Simulation summary

Task: estimate the TASK result for interstitial O near the a-SiO2/a-InGaZnO4 interface (model 2) (in amorphous InGaZnO4, 4.0 Å from interface 2, coordinated by 2 In and 1 Zn in charge state +2 and by 2 In and 1 Zn in charge state -2) (remark: one site in one model; a metastable level in HSE06; the glass itself may hold the carrier; the defect moves or rebonds away from this site; not converged with the cell's size; its depth differs with its charge; the same calculation in HSE06 missed its lab check).
Answer: (-1/-2) charge transition level above the a-InGaZnO4 VBM 0.29 eV

Q: What does r2SCAN meta-GGA give for Si on Hf's site near the interface of amorphous HfO2 on amorphous InGaZnO4 (2.6 Å into the amorphous HfO2 from interface 1) (remark: one site in one model; a metastable level in HSE06; the same calculation in HSE06 missed its lab check)?
A: The (+1/0) charge transition level above the a-InGaZnO4 VBM is 0.41 eV.